ZrSiO4 (I4_1/amd), interstitial hydrogen atom, C2h, q = -1
functional: PBEsol at r2SCAN's lattice
mean distance from H to 2 Si neighbours (for the defect's H): 1.622 Å